First-principles data

Calculations on MgPb₃Se₂Te₂ (R3m, rhombohedral) (-2% biaxial strain in the (10-10) plane) with r²SCAN yield a me* of 0.23 m_e.
Calculations on Mn₆FeInO₂ (Fm-3m, cubic) with PBEsol yield a cell volume per atom of 12 A^3/atom.